Simulation summary

## francium vanadium telluride FrVTe₂ in C2/c
HSE results
calculated band gap: 0.63 eV

## Sr2CaF6 in Immm
r²SCAN results
me*: 0.55 m0

## thallium hafnium tantalum oxide TlHfTaO₆ in P4₂nm
r²SCAN results
number of electrons in occupied 5d states per Ta atom: 2.3
VBM-referenced center of mass of the occupied Ta 5d partial DOS: -3.79 eV
number of electrons in occupied 2p states per O atom: 4.9
VBM-referenced center of mass of the occupied O 2p partial DOS: -2.41 eV

## lithium osmium oxide Li₄OsO₅ in I4/m
r²SCAN results
average atomic basin volume of lithium from Bader analysis: 2.8 Å3
average atomic basin volume of osmium from Bader analysis: 9.9 Å3
average atomic basin volume of oxygen from Bader analysis: 12.9 Å3